Calculated properties

When the (100) surface plane of YTa₂N₄ in Cmcm (top layer YTa₂N₄, then YTa₂N₄) is calculated with DFT-r2SCAN, the out-of-plane displacement of outer yttrium atoms (positive away from the slab centre) is 0.03 Å and the out-of-plane displacement of outer tantalum atoms (positive away from the slab centre) is -0.22 Å.
We ran r2SCAN+U on the (100) surface plane of columbite-type nickel(II) niobate (top layer half a layer of Ni, then O) and found that its out-of-plane displacement of outer nickel atoms (positive away from the slab centre) is -0.47 Å.
When the (101) surface plane of In₃SbS₆ in P2₁/m (top layer half a layer of Sb, then 3 S) is calculated with r2SCAN+rVV10, the out-of-plane displacement of outer antimony atoms (positive away from the slab centre) is -0.21 Å.
When the (102) surface of LaAgOS in P4/nmm (ending in AgO over S) is calculated with DFT-r2SCAN, the out-of-plane displacement of outer silver atoms (positive away from the slab centre) is -0.38 Å and the out-of-plane displacement of outer oxygen atoms (positive away from the slab centre) is -0.06 Å.
We ran r2SCAN+rVV10 on the (31-3) surface of Sr3Au4Sb2 in C2/m (ending in Sr3Au4Sb2 over Sr3Au4Sb2) and found that its out-of-plane displacement of outer antimony atoms (positive away from the slab centre) is 0.39 Å.
We ran DFT-r2SCAN on the (001) surface plane of BiTa₃O₉ in P2₁/m (top layer 2 O, then Bi) and found that its out-of-plane displacement of outer oxygen atoms (positive away from the slab centre) is 0.13 Å.
When the (001) surface of YbCu in Pnma (ending in YbCu over YbCu) is calculated with DFT-r2SCAN, the out-of-plane displacement of outer ytterbium atoms (positive away from the slab centre) is -0.01 Å and the out-of-plane displacement of outer copper atoms (positive away from the slab centre) is -0.25 Å.
When the (0001) surface plane of LaInPO in R3̄m (top layer O, then La) is calculated with DFT-r2SCAN, the out-of-plane displacement of outer oxygen atoms (positive away from the slab centre) is -0.09 Å.
We ran r2SCAN+rVV10 on the (001) surface plane of TeSO₅ in P1̄ (top layer O (out of SO), then O, O, S (out of SO) and O) and found that its out-of-plane displacement of outer oxygen atoms (positive away from the slab centre) is 0.18 Å.
We ran r2SCAN+rVV10 on the (101̄) surface plane of Sb₄As₂Se₃ in C2/m (top layer half a layer of Se, then Se and Sb) and found that its out-of-plane displacement of outer selenium atoms (positive away from the slab centre) is -0.04 Å.
When the (100) surface plane of γ-TiCu in P4/nmm (top layer TiCu, then TiCu) is calculated with DFT-r2SCAN, the out-of-plane displacement of outer titanium atoms (positive away from the slab centre) is -0.08 Å and the out-of-plane displacement of outer copper atoms (positive away from the slab centre) is -0.09 Å.
We ran r2SCAN+U on the (112̄0) surface plane of SrNi₂F₆ in P3̄1m (top layer 2 F, then F) and found that its out-of-plane displacement of outer fluorine atoms (positive away from the slab centre) is -0.13 Å.